SiO2 (amorphous, free surface OH: 1.4 nm⁻²), etch step (*O)3SiF + HF(g) → (*O)2SiF2 + *OH (HF breaking the Si-O back bond), reacting Si: initial d(Si-F) = 1.58 Å, d(Si-O) = 1.62, 1.64, 1.66 Å, 1.66 Å bond broken, 1.45 nm² supercell; RPBE//r2SCAN+rVV10 (remark: not checked against measurements; one patch of a glass that a learned potential made; one site of one small amorphous model; the surface is metastable, as it has a lower form); ΔE_ads prior to reaction (< 0 when bound): -0.14 eV; energy of reaction (infinitely separated reactants to product): -1.33 eV; reaction energy ΔE at the best site identified (product minus isolated reactants): -1.38 eV
(NH2 + H)/AlN(10-10) at a coverage of one NH2 on each surface Al and one H on each surface N, reaction N-AlMe2* + NH2 → N-AlMe(CH2)* + NH3 (hydrogen abstraction by a radical; following N-H* + AlMe3 → N-AlMe2* + CH4; the grafted Al is bonded to one N and one NH2 of the surface), cell area 0.93 nm²; RPBE//r2SCAN+rVV10 (remark: not checked against measurements; no other adsorption site was searched); ΔE_ads of the pre-reaction complex (negative when bound): 0.01 eV
otherwise H-covered 4H-SiC(000-1), reaction SiH4(g) → SiH3* + H* (dissociative adsorption) at two neighbouring top atoms (bare C and bare C), 0.98 nm² cell; r2SCAN+rVV10 (remark: not checked against measurements); adsorption energy of the reactant before it reacts (negative values mean binding): -0.26 eV; E_rxn (product vs. separated reactants): -4.32 eV
bare Ge(001)-2×1 surface, reaction H2O(g) → OH* + H* (dissociative adsorption) at neighbouring atoms of two dimers in one row (bare Ge and bare Ge), 2.56 nm² supercell; rev-vdW-DF2//r2SCAN+rVV10 (remark: not checked against measurements); adsorption energy of the reactant before it reacts (negative values mean binding): -0.48 eV; E_rxn (product vs. separated reactants): -0.72 eV
β-Si3N4(0001) with 6.0 F and 6.0 NH per nm², ligand transfer F* + Sn(acac)2 → acac* + SnF(acac), which hands acac to a top Si atom (originally bonded to 3 N and 1 F), 1.50 nm² cell; HSE06-D3(BJ)//r2SCAN+rVV10 (remark: not checked against measurements); ΔE_ads before reaction (negative if bound): -0.81 eV; reaction energy before product desorption, relative to the separated reactants: -0.40 eV; ΔE_rxn (separated reactants → separated products, lowest-energy surface configuration found): 0.26 eV
clean strained Si(001)-(2×1), ε_∥ = +1.5%, reaction Si2H6(g) → Si2H5* + H* (dissociative adsorption) at the two atoms of one dimer (bare Si and bare Si), 2.44 nm² supercell; HSE06-D3(BJ)//r2SCAN+rVV10 (remark: not checked against measurements); adsorption energy of the reactant before it reacts (negative values mean binding): -0.82 eV; E_rxn (product vs. separated reactants): -2.70 eV
unpassivated GaN(10-10) surface, etch step Br2(g) → Br (on 1 Ga) + Br (on 1 N) (Br2 breaking its Br-Br bond), cell area 0.99 nm²; r2SCAN+rVV10 (remark: not checked against measurements); ΔE_ads prior to reaction (< 0 when bound): -1.35 eV; energy of reaction (infinitely separated reactants to product): -2.14 eV
hydroxylated m-HfO2(-111) (2.3 terminal OH nm⁻², 2.3 bridging OH nm⁻²), reaction O-H* + Sn(NMe2)4 → O-Sn(NMe2)3* + HNMe2 (first ligand exchange), 1.31 nm² supercell; ωB97M-V//r2SCAN+rVV10 (remark: not checked against measurements); adsorption energy of the reactant before it reacts (negative values mean binding): -2.40 eV; energy of the separated products relative to the separated reactants: -2.52 eV; ΔE_rxn from the separated reactants to the separated products, at the most favourable site found: -3.09 eV; reaction energy ΔE, separated reactants → adsorbed products (before desorption): -3.17 eV; energy cost of desorbing the gaseous product from the surface: 0.65 eV
bare Si(001)-2×1 surface, reaction SnH4(g) → SnH3* + H* (dissociative adsorption) at the two atoms of one dimer (bare Ge and bare Ge), 2.36 nm² supercell; rev-vdW-DF2//r2SCAN+rVV10 (remark: not checked against measurements); adsorption energy of the reactant before it reacts (negative values mean binding): -0.50 eV; E_rxn (product vs. separated reactants): -1.70 eV
uncovered MgO(100) surface, reaction MoO2Cl2 → MoO2Cl* + Cl* (dissociative adsorption), 1.41 nm² supercell; rev-vdW-DF2//r2SCAN+rVV10 (remark: not checked against measurements); adsorption energy of the reactant before it reacts (negative values mean binding): -1.48 eV
bare Mo(110) surface, reaction W(CO)6 → W(CO)5* + CO* (dissociative adsorption), 1.12 nm² supercell; rev-vdW-DF2//r2SCAN+rVV10 (remark: not checked against measurements); adsorption energy of the reactant before it reacts (negative values mean binding): -4.74 eV; E_rxn (product vs. separated reactants): -5.07 eV; ΔE_rxn from the separated reactants to the product, at the most favourable site found: -5.62 eV
adsorbate-free c(4×4)β GaAs(001), reaction H2(g) → H* + H* (dissociative adsorption) at the two atoms of one dimer (bare As and bare As), site: central dimer of a block, cell area: 1.28 nm²; HSE06-D3(BJ)//r2SCAN+rVV10 (remark: not checked against measurements); adsorption energy of the reactant before it reacts (negative values mean binding): -0.06 eV
bare (111) facet of CuO, ligand transfer O* + Hhfac → O-H* + hfac*, which hands hfac to a top Cu atom (originally bonded to 3 O), 1.39 nm² supercell; RPBE//r2SCAN+rVV10 (remark: not checked against measurements; its electronic state is in doubt; r2SCAN+rVV10 distorts this crystal's cell); ΔE_ads before reaction (negative if bound): 0.82 eV; product energy with respect to the separated reactants: -0.29 eV
hydrogen-covered germanium (001) 2×1 surface, reaction PH3(g) + H* → PH2* + H2(g) (exchange with a surface group; the two bonds swap partners) at a surface Sn atom next to Ge, 2.56 nm² supercell; rev-vdW-DF2//r2SCAN+rVV10 (remark: not checked against measurements); adsorption energy of the reactant before it reacts (negative values mean binding): -0.17 eV; energy of the separated products relative to the separated reactants: -0.47 eV; reaction energy ΔE, separated reactants → adsorbed products (before desorption): -0.51 eV; energy cost of desorbing the gaseous product from the surface: 0.04 eV
amorphous AlF3 (a-AlF3), ligand transfer F* + Al(CH3)3 → CH3* + AlF(CH3)2, which hands CH3 to a top Al atom (originally bonded to 5 F), 1.39 nm² supercell; RPBE//r2SCAN+rVV10 (remark: not checked against measurements; one site of one small amorphous model); ΔE_ads before reaction (negative if bound): -0.33 eV; ΔE (separated reactants → separated products): -0.25 eV; reaction energy before product desorption, relative to the separated reactants: -0.71 eV; desorption energy of the gaseous reaction product: 0.46 eV
bare (010) face of alpha-phase MoO3, ligand transfer O* + NbF5 → O-NbF4* + F*, which hands F to a top Mo atom (originally bonded to 6 O), 1.29 nm² supercell; ωB97M-V//r2SCAN+rVV10 (remark: not checked against measurements; the slab may be too thin); ΔE_ads before reaction (negative if bound): -0.67 eV; product energy with respect to the separated reactants: 0.23 eV; ΔE (separated reactants → product, best site): 0.05 eV
amorphous InGaZnO4 with an areal OH density of 6.9 groups/nm², reaction O-Si(OEt)3* + H2O → O-Si(OH)(OEt)2* + EtOH (co-reactant's ligand exchange; following O-H* + Si(OEt)4 → O-Si(OEt)3* + EtOH; the grafted Si is bonded to one O of the surface), 1.16 nm² supercell; r2SCAN+rVV10 (remark: not checked against measurements; one patch of a glass that a learned potential made); adsorption energy of the reactant before it reacts (negative values mean binding): -1.02 eV; energy of the separated products relative to the separated reactants: 0.21 eV; ΔE_rxn from the separated reactants to the separated products, at the most favourable site found: 0.08 eV; reaction energy ΔE, separated reactants → adsorbed products (before desorption): -0.56 eV; energy cost of desorbing the gaseous product from the surface: 0.77 eV
pristine Ru(0001) surface, etch step CH3Cl(g) → CH3 (on 3 Ru) + Cl (on 3 Ru) (CH3Cl breaking its C-Cl bond), 1.01 nm² supercell; RPBE//r2SCAN+rVV10 (remark: not checked against measurements); ΔE_ads before reaction (negative if bound): 0.04 eV; product energy with respect to the separated reactants: -1.43 eV
pristine Cu(110) surface, etch step NF3(g) → F (on 2 Cu) + NF2 (on 2 Cu) (NF3 breaking its N-F bond), 1.08 nm² supercell; rev-vdW-DF2//r2SCAN+rVV10 (remark: not checked against measurements); ΔE_ads before reaction (negative if bound): -0.17 eV; product energy with respect to the separated reactants: -2.36 eV
Si(001)-(2×1):H with one As atom in the nearest like top-layer position not directly bonded to the reaction site, which is itself not part of the H coverage, reaction SiH2Cl2(g) → SiH2Cl* + Cl* (dissociative adsorption) at the two atoms of one dimer (bare Si and bare Si), no H on As, 2.36 nm² surface cell; HSE06-D3(BJ)//r2SCAN+rVV10 (remark: not checked against measurements); adsorption energy of the reactant before it reacts (negative values mean binding): -0.56 eV; E_rxn (product vs. separated reactants): -2.60 eV
bare anatase TiO2(101) slab, etch step COF2(g) → COF (on 1 O and 1 Ti) + F (on 1 Ti) (COF2 breaking its C-F bond), cell area 1.16 nm²; RPBE//r2SCAN+rVV10 (remark: not checked against measurements); ΔE_ads prior to reaction (< 0 when bound): 0.04 eV; energy of reaction (infinitely separated reactants to product): -0.83 eV
F-covered bixbyite In2O3(111) with 3.4 F atoms per nm², ligand transfer F* + Si(CH3)4 → CH3* + SiF(CH3)3, which hands CH3 to a top In atom (originally bonded to 3 O and 3 F), 1.78 nm² supercell; HSE06-D3(BJ)//r2SCAN+rVV10 (remark: not checked against measurements); ΔE_ads before reaction (negative if bound): -0.46 eV; ΔE (separated reactants → separated products): 0.29 eV; reaction energy before product desorption, relative to the separated reactants: -0.40 eV; desorption energy of the gaseous reaction product: 0.70 eV
hydroxylated α-Al2O3(0001) surface (15.3 bridging OH nm⁻²), reaction O-H* + SiMe2(NMe2)2 → O-SiMe2(NMe2)* + HNMe2 (first ligand exchange), 1.37 nm² supercell; r2SCAN+rVV10 (remark: not checked against measurements); adsorption energy of the reactant before it reacts (negative values mean binding): -0.83 eV; energy of the separated products relative to the separated reactants: -0.94 eV; reaction energy ΔE, separated reactants → adsorbed products (before desorption): -1.43 eV; energy cost of desorbing the gaseous product from the surface: 0.48 eV